We ran HSE on the Ga$_{2}$Al$_{3}$PAs$_{4}$ (11-20) surface (R3m) (6.0 Å film) and found that its calculated smallest direct gap is 1.065 eV. When Rh$_{2}$Pd (I4/mmm) is calculated with PET-MAD-S 1.6 (machine-learned potential), the energy of formation is 0.03 eV per atom. We ran r²SCAN on a neutral Sc-on-Rh antisite in ScRhCoIn (F-43m) (32-atom cell) and found that its density of states within about 0.4 eV of the Fermi level is 0.489 states/eV per atom, its spin polarisation near the Fermi level is 1.44 %, its net spin moment of the cell is 3.207 μB and its largest spin moment on one atom is 1.188 μB. We ran SCAN+rVV10 on NaAuO2 (Cmcm) (remark: doubtful: it includes the strain energy of another functional's geometry) and found that its energy of formation is -0.97 eV per atom. We ran GGA-PBEsol on a 2D sheet of NbNi$_{2}$Te$_{2}$Se (P2$_{1}$/m) (2 layers) and found that its density of states within about 0.2 eV of the Fermi level is 0.545 states/eV per atom. When a Zn substitutional on Cu ($\mathrm{Zn_{Cu}}$) in 2H-YCuO$_{2}$ (1 in 8) is calculated with r²SCAN, the substitution energy is 1.01 eV. When marrite (AgPbAsS$_{3}$) is calculated with GGA-PBEsol, the energy of formation is -0.28 eV per atom. When KMgAsO$_{4}$ (C2) is calculated with HSE, the volume is 17.8 Å³ per atom. When the neptunium monosulfide (001) surface (Fm-3m) (8.1 Å film) is calculated with PBEsol+SOC, the calculated band gap is 0.00 eV. We ran r²SCAN on a neutral As vacancy in ZnMnAsO (P4/nmm) (32-atom cell) and found that its mean outward shift of the defect site's first shell of neighbours is 0.425 Å and its largest shift of a host atom is 0.464 Å. We ran HSE03 on Si substituting for Al (2-fold site) in RuAl5 (I4/mcm) (2.5% Si) and found that its density of states within about 0.4 eV of the Fermi level is 0.368 states/eV per atom. We ran optB88-vdW on a neutral Se-site vacancy ($\mathrm{V_{Se}}$) (site 1 of 4) in In$_{3}$Ga$_{5}$Se$_{4}$S$_{4}$ (P1) (32-atom cell) and found that its calculated widest gap near the Fermi level is 0.667 eV and its calculated gap between filled and empty levels is 0.667 eV. When a neutral O interstitial in Al2NP (Pmn21) (32-atom cell) is calculated with HSE, the calculated widest gap near the Fermi level is 1.020 eV and the calculated gap between filled and empty levels is 1.020 eV. We ran r2SCAN+rVV10 on a neutral Mn-site vacancy ($\mathrm{V_{Mn}}$) in MnSe$_{2}$O$_{5}$ (C2/c) (32-atom cell, from the pure elements) and found that its defect formation energy is 4.21 eV. We ran HISS+SOC on Ta$_{2}$Nb (I4/mmm) and found that its density of states within about 0.2 eV of the Fermi level is 1.092 states/eV per atom and its mean Fermi velocity is 5.599 10⁵ m/s. We ran rVV10 on As$_{3}$Te$_{4}$ (C2/m) and found that its density of states within about 0.4 eV of the Fermi level is 0.438 states/eV per atom. We ran DFT-LDA on As substituting for S (site 1 of 2) in CdS (Pmmn) (1 in 12) (remark: doubtful: it includes the strain energy of another functional's geometry) and found that its substitution energy is 2.38 eV. We ran r2SCAN0 on a Sn substitutional on As ($\mathrm{Sn_{As}}$) (site 1 of 3) in Pb$_{2}$As$_{3}$O$_{6}$Br (P2$_{1}$/m) (1 in 12) and found that its calculated gap between filled and empty levels is 2.586 eV, its net spin moment of the cell is 1 μB and its largest spin moment on one atom is 0.374 μB. When a (100) film of HgZnS2 (about 10 Å thick (on the ordered crystal's own axes), with Te for the outermost S) is calculated with HSE, the calculated smallest direct gap is 2.198 eV. We ran r²SCAN on CoNi$_{3}$Cu$_{2}$Al$_{6}$ (P4mm) and found that its density of states within about 0.4 eV of the Fermi level is 0.310 states/eV per atom, its spin polarisation near the Fermi level is 2.43 % and its largest spin moment on one atom is 0.776 μB. We ran r²SCAN on a Si substitutional on P ($\mathrm{Si_{P}}$) in In$_{3}$P$_{2}$O$_{8}$ (I-43d) (1 in 8) and found that its substitution energy is 0.53 eV. When Ti$_{3}$MoC$_{4}$ (R-3m) is calculated with GGA-PBEsol, the bulk modulus is 292 GPa. When a neutral Pt-site vacancy ($\mathrm{V_{Pt}}$) (site 1 of 3) in MnPt$_{7}$ (I4/mmm) (32-atom cell) is calculated with HSE (remark: doubtful), the net spin moment of the cell is 5.714 μB. We ran PET-OMAD-S (machine-learned potential) on the silicon (110) surface (P2$_{1}$/m) (9.7 Å film, hydrogen-capped) and found that its surface energy relative to the bulk and H2 molecules is 0.079 J/m². We ran HSE on the In$_{4}$GaP$_{4}$Sb (100) surface (Imm2) (6.3 Å film) and found that its ionization potential is 4.85 eV. We ran WC on the Y$_{5}$SnS$_{4}$ (110) surface (I4/m) (12.5 Å film) (remark: doubtful: it includes the strain energy of another functional's geometry) and found that its surface energy is 0.96 J/m². We ran r2SCAN+SOC on the SrMg$_{2}$Rh (11-20) surface (R3m) (4.6 Å film) and found that its density of states within about 0.2 eV of the Fermi level is 0.492 states/eV per atom. We ran GGA-PBEsol on the Ba$_{2}$GeO$_{2}$Te$_{2}$ (010) surface (P2$_{1}$/m) (9.6 Å film) and found that its surface energy is 0.37 J/m². When Sr$_{4}$ZnCdGe$_{4}$O$_{2}$S$_{12}$ (P-4) is calculated with r²SCAN, the elastic Debye temperature is 285.6 K and the highest zone-centre vibration of the computed cell is 688.8 cm⁻¹. When the CsRbIn$_{2}$O$_{2}$ (010) surface (Cm) (5.3 Å film) is calculated with HSE (remark: doubtful: the cell's symmetry or starting geometry may have kept it from a lower structure), the distance between the film's outermost nuclei is 4.394 Å. When the (10-10) surface of YAgSe2 (P-3m1) (13.9 Å film) is calculated with optB86b-vdW, the ionization potential is 5.32 eV. When the ruthenium(IV) oxide (110) surface (C2/m) (9.0 Å film) is calculated with DFT-LDA, the density of states within about 0.2 eV of the Fermi level is 0.529 states/eV per atom.